DFT results

## O interstitial in amorphous In-Zn-O (In:Zn = 1:3), at a site where it rests at charge 0 as a peroxide ion, with O bonded to Zn at 1.94 Å, Zn at 2.08 Å, Zn at 2.15 Å, and O bonded to Zn at 1.99 Å, Zn at 2.14 Å, Zn at 2.29 Å, Fermi level at the conduction band minimum, against ½O2
HSE06 (relaxed in HSE06) results
remark: a learned potential made the glass; not checked against measurements, and a related check on crystals missed; one site in one model; includes a lasting rearrangement of the glass
E^f (q = -2): -0.36 eV